First-principles data

We ran MACE-MPA-0 (machine-learned potential) on neutral carbon at an interstitial site in Sc₃O [P6₃22, #182] (24-atom host supercell, O-rich regime) and found that its E_f is -1.14 eV. We ran r2SCAN meta-GGA on MgRhPtAl [F-43m] and found that its lattice parameter a is 6.098 Å. When the (11-20) surface plane of IrRhCoCu [P3m1, #156] (5.3 Å thick layer) is calculated with PET-OMat-S (machine-learned potential), the γ_surf is 2.36 J/m². When the (110) surface of V3Al [P4/mmm] (6.5 Å film) is calculated with PET-OMat-S (machine-learned potential), the γ_surf is 2.38 J/m². We ran N12-SX on Cd₂Zn₂S₃Te [R3m, #160] and found that its calculated Eg (direct) is 0.627 eV. When O substituting for F (next to 1 Co and 2 Mg) in MgCoF4 [Cmmm] (under +1% of biaxial strain in the (001) plane ({001} on the underlying tetragonal axes), 12.5% O) is calculated with HISS (remark: doubtful: the result may have an error that comes from the set-up or the analysis), the maximum site-projected spin moment is 2.894 Bohr magnetons. We ran v2-sregTM on hafnium at the uranium position in La2O3-type U₂N₃ (on 1 of 12 sublattice sites) and found that its density of states N(E) averaged over approximately EF ± 0.4 eV is 0.795 states/eV per atom, its spin polarization near EF is 73.47 %, its net spin magnetisation per cell is 16.03 Bohr magnetons and its maximum site-projected spin moment is 1.551 Bohr magnetons. We ran rev-vdW-DF2 on yttrium at the hafnium position in HfZrTiTe₆ [P3m1, #156] (on 1 of 4 sublattice sites) (remark: doubtful: it includes the strain energy of another functional's geometry) and found that its ΔE_sub is -0.76 eV. When yttrium at the strontium position in Sr₂ScPd₇P₃ [I-4m2, #119] (on 1 of 4 sublattice sites) is calculated with DFT (PBEsol), the ΔE_sub is -0.88 eV. We ran DFT (PBEsol) on a neutral missing antimony atom in a sheet of MnSbTe (vs. pure elements, 36 atoms/cell) and found that its E_f is 1.44 eV. When Mg₆SeSTe₄ [Cm, #8] is calculated with HSE06 hybrid DFT, the E_mix (ref. Mg₃STe₂ and Mg₃SeTe₂, both Imm2) is 0.461 meV atom⁻¹. When lanthanum at the strontium position (site 3 of 3) in Sr₅Au₄Ge [P4/mmm, #123] (on 1 of 20 sublattice sites) is calculated with rMS-RPBEl, the density of states N(E) averaged over approximately EF ± 0.4 eV is 0.570 states/eV per atom. When the (010) surface plane of InGa₂N₂As [Imm2, #44] (7.3 Å thick layer) is calculated with vdW-DF3-opt2, the γ_surf is 0.89 J/m². We ran rVV10 on a 2D form of MoReS₄ [Pm, #6] (2-layer stack) (remark: doubtful: the gap is so narrow that the bands may be inverted) and found that its harmonic average of the effective mass of holes over crystal directions is 0.906 m₀. We ran DFT (PBEsol) on Fe substituting for Cu in Hf3Co2Cu [P4/mmm] (1 in 4) and found that its density of states N(E) averaged over approximately EF ± 0.4 eV is 0.878 states/eV per atom, its spin polarization near EF is -0.46 %, its net spin magnetisation per cell is 3.457 Bohr magnetons and its maximum site-projected spin moment is 0.714 Bohr magnetons. When the (010) surface plane of monoclinic FeAsO₄ [P2₁/c, #14] (12.2 Å thick layer) is calculated with vdW-DF (remark: not the ground state), the maximum site-projected spin moment is 4.024 Bohr magnetons. When osmium at the ruthenium position in C54 RuAl₂ (on 1 of 8 sublattice sites) is calculated with SevenNet-l3i5 (machine-learned potential), the ΔE_sub is 0.30 eV. We ran HSE06 hybrid DFT on neutral copper on the aluminum site (next to 3 Cu) in Y₃CuAl₃ [P-1, #2] (vs. pure elements, 28 atoms/cell) (remark: doubtful: it includes the strain energy of another functional's geometry) and found that its E_f is 0.85 eV. We ran r2SCAN+rVV10 on chlorine at the bromine position (site 2 of 2) in CaH₂PbO₂Br₂ [Cm, #8] (on 1 of 8 sublattice sites) and found that its ΔE_sub is -0.27 eV. When K₂MnCl₆ [Fm-3m, #225] is calculated with HSE06 hybrid DFT, the calculated band gap is 2.00 eV. When the (100) surface of NbFeGe [Pnma] (12.5 Å film) is calculated with r2SCAN+rVV10, the density of states N(E) averaged over approximately EF ± 0.2 eV is 0.815 states/eV per atom. We ran HSE06 hybrid DFT on In₄GaAlN₆ [P3, #143] and found that its calculated maximum gap around the Fermi energy is 1.501 eV and its calculated gap between the highest occupied and lowest unoccupied levels is 1.501 eV. We ran r2SCAN+D4 on a 2D form of InGa₃Se₄ [P2/m, #10] (2-layer stack) and found that its average electron effective mass is 0.16 m₀. We ran r2SCAN+rVV10 on lead at the tin position (next to 4 S and 2 Se) in a sheet of HfSn₂S₃Se₃ (10% Pb substitution) and found that its VBM depth below vacuum is 6.34 eV.